SnPbGe2Te4 (100) [No. 8]
functional: r2SCAN+rVV10
surface energy σ: 0.38 J/m²

Ge3P5 (001) [No. 12]
functional: r²SCAN
surface energy σ: 0.03 J/m²

Mn2MgNaGeAs [No. 99]
functional: r²SCAN
shear modulus μ: 34 GPa
Young's modulus of elasticity: 84 GPa

Cs3GaO3 [P21/c], temperature: 300
functional: HSE
largest principal value of the lattice thermal conductivity tensor at 300 K (HSE06, phonon BTE): 0.62 W/m·K
average isotopically pure lattice thermal conductivity at 300 K (BTE, HSE06): 0.50 W/m·K
proportion of heat-carrying phonon scattering due to 4-phonon interactions at 300 K (Peierls-Boltzmann equation, HSE06 hybrid functional): 18.5 %
Λ_50 at 300 K (phonon BTE, HSE06): 2.4 nm
lattice thermal conductivity κ_a at 300 K (Boltzmann transport, HSE06 hybrid functional): 0.50 W/m·K
κ_L along b at 300 K (BTE, HSE06): 0.45 W/m·K

VMgO2 [No. 227]
functional: r2SCAN+U
crystallographic density D_x: 4.60 g cm⁻³

1T-ZrSe2 [P-3m1]
functional: r²SCAN
r2SCAN high-frequency relative permittivity: 11.29

ZrDySb [No. 139]
functional: r2SCAN+rVV10
remark: 4f moments left out; the magnetic order is undecided
total magnetic moment per atom: 0.05 μB/atom

GeBr4 [No. 215], carriers: electrons
functional: PBEsol, with HSE06's band energies
electron mobility along the highest-mobility axis (full matrix elements): 67 cm² V⁻¹ s⁻¹
weighted electron mobility μ(m*_DOS/m_e)^(3/2): 29 cm² V⁻¹ s⁻¹
electron momentum relaxation time: 20 fs
magnitude of the Seebeck coefficient at an electron concentration of 10¹⁸ cm⁻³ in that model: 390 μV/K
acoustic phonon contribution to electron resistivity (to the nearest 5%): 20 %
HSE06 electron DOS effective mass: 0.58 m₀

Zr3MgN4 [No. 221]
functional: r²SCAN
r2SCAN electron-phonon resistivity at 300 K in the lowest-resistivity direction: 16.81 μΩ-cm
resistivity ratio of the least conductive to the most conductive direction at the r2SCAN level: 1.00
phonon-limited electrical resistivity at 77 K from the Ziman formula: 1.32 μΩ-cm
temperature coefficient of the phonon-limited resistivity at 300 K in r2SCAN: 0.447 % per K
r2SCAN Drude scattering time τ at 300 K: 7.3 fs
unscreened plasma frequency ω_p from the r²SCAN functional: 6.32 eV

HgBi2O4 [No. 12]
functional: r²SCAN
r2SCAN high-frequency relative permittivity: 5.78

WGdN3 [No. 33]
functional: r²SCAN
bulk elastic modulus: 199 GPa

Heusler SnTiRu2, temperature: 300
functional: r²SCAN
LTC in the direction of easiest heat flow at 300 K from the phonon Boltzmann equation at the r2SCAN level: 19.81 W/m·K
lattice contribution to the thermal conductivity at 300 K (directional average, single isotope per element, r2SCAN + BTE): 24.41 W/m·K
fractional four-phonon contribution to the inverse lifetime of heat-carrying phonons at 300 K from Boltzmann transport theory at the r2SCAN level: 5.1 %
Λ at κ_cum/κ_L = 0.5 (r2SCAN phonon BTE, 300 K): 32.1 nm
lattice thermal conductivity along the a axis at 300 K from the Boltzmann transport equation with r2SCAN: 19.81 W/m·K
κ_L along b at 300 K (r2SCAN, phonon BTE): 19.81 W/m·K